Calculated properties

F on O's site in amorphous InGaZnO4, at an O site originally bonded to Ga at 1.92 Å, Zn at 1.94 Å, Zn at 1.99 Å, Zn at 2.06 Å by HSE06 hybrid DFT (remark: a learned potential made the glass; not checked against measurements; one site in one model) → (1+/1-) thermodynamic transition level below the conduction band edge -0.77 eV